At the binary-encounter-Bethe (BEB) theory on G0W0 levels//ωB97X-D3(BJ) level, gaseous CuCp(C2H4) (name: (cyclopentadienyl)(ethylene)copper) (remark: not checked against measurements) shows a total electron-impact ionization cross section at 50 eV of 19.6 Å², a total electron-impact ionization cross section at 70 eV of 21.1 Å², a total electron-impact ionization cross section at 100 eV of 21.0 Å², a total electron-impact ionization cross section at 200 eV of 17.6 Å², a total electron-impact ionization cross section at 500 eV of 11.0 Å² and a total electron-impact ionization cross section at 1000 eV of 6.86 Å².
At the binary-encounter-Bethe (BEB) theory on G0W0 levels//ωB97X-D3(BJ) level, gaseous Ru(cod)(CO)3 (name: tricarbonyl(1,5-cyclooctadiene)ruthenium) (remark: not checked against measurements) shows a total electron-impact ionization cross section at 50 eV of 34.5 Å², a total electron-impact ionization cross section at 70 eV of 36.8 Å², a total electron-impact ionization cross section at 100 eV of 36.2 Å², a total electron-impact ionization cross section at 200 eV of 29.2 Å², a total electron-impact ionization cross section at 500 eV of 17.4 Å² and a total electron-impact ionization cross section at 1000 eV of 10.6 Å².
At the binary-encounter-Bethe (BEB) theory on G0W0 levels//ωB97X-D3(BJ) level, gaseous GaMe(hfac) (name: (hexafluoroacetylacetonato)(methyl)gallium) (remark: not checked against measurements) shows a total electron-impact ionization cross section at 50 eV of 20.3 Å², a total electron-impact ionization cross section at 70 eV of 23.2 Å², a total electron-impact ionization cross section at 100 eV of 24.2 Å², a total electron-impact ionization cross section at 200 eV of 21.5 Å², a total electron-impact ionization cross section at 500 eV of 13.9 Å² and a total electron-impact ionization cross section at 1000 eV of 8.84 Å².
At the binary-encounter-Bethe (BEB) theory on G0W0 levels//ωB97X-D3(BJ) level, gaseous NbOBr (name: bromooxoniobium) (remark: not checked against measurements) shows a total electron-impact ionization cross section at 50 eV of 11.3 Å², a total electron-impact ionization cross section at 70 eV of 11.6 Å², a total electron-impact ionization cross section at 100 eV of 11.1 Å², a total electron-impact ionization cross section at 200 eV of 8.64 Å², a total electron-impact ionization cross section at 500 eV of 5.03 Å² and a total electron-impact ionization cross section at 1000 eV of 3.04 Å².
At the binary-encounter-Bethe (BEB) theory on G0W0 levels//ωB97X-D3(BJ) level, gaseous Cu(acac)(NCMe) (name: (acetonitrile)(acetylacetonato)copper) (remark: not checked against measurements) shows a total electron-impact ionization cross section at 50 eV of 25.6 Å², a total electron-impact ionization cross section at 70 eV of 27.7 Å², a total electron-impact ionization cross section at 100 eV of 27.8 Å², a total electron-impact ionization cross section at 200 eV of 23.4 Å², a total electron-impact ionization cross section at 500 eV of 14.7 Å² and a total electron-impact ionization cross section at 1000 eV of 9.23 Å².
At the binary-encounter-Bethe (BEB) theory on G0W0 levels//ωB97X-D3(BJ) level, gaseous Hf(NH2)(NMe2)3 (name: amidotris(dimethylamido)hafnium) (remark: not checked against measurements) shows a total electron-impact ionization cross section at 50 eV of 33.1 Å², a total electron-impact ionization cross section at 70 eV of 34.8 Å², a total electron-impact ionization cross section at 100 eV of 33.7 Å², a total electron-impact ionization cross section at 200 eV of 26.6 Å², a total electron-impact ionization cross section at 500 eV of 15.5 Å² and a total electron-impact ionization cross section at 1000 eV of 9.39 Å².
At the binary-encounter-Bethe (BEB) theory on G0W0 levels//ωB97X-D3(BJ) level, gaseous HfCp(OMe)2 (name: (cyclopentadienyl)dimethoxohafnium) (remark: not checked against measurements) shows a total electron-impact ionization cross section at 50 eV of 26.1 Å², a total electron-impact ionization cross section at 70 eV of 27.4 Å², a total electron-impact ionization cross section at 100 eV of 26.7 Å², a total electron-impact ionization cross section at 200 eV of 21.2 Å², a total electron-impact ionization cross section at 500 eV of 12.5 Å² and a total electron-impact ionization cross section at 1000 eV of 7.57 Å².
According to binary-encounter-Bethe (BEB) theory on G0W0 levels//ωB97X-D3(BJ), gaseous PdCpH (name: (cyclopentadienyl)hydridopalladium) (remark: not checked against measurements) has a total electron-impact ionization cross section at 50 eV of 18.7 Å², a total electron-impact ionization cross section at 70 eV of 19.6 Å², a total electron-impact ionization cross section at 100 eV of 19.1 Å², a total electron-impact ionization cross section at 200 eV of 15.3 Å², a total electron-impact ionization cross section at 500 eV of 9.07 Å² and a total electron-impact ionization cross section at 1000 eV of 5.53 Å².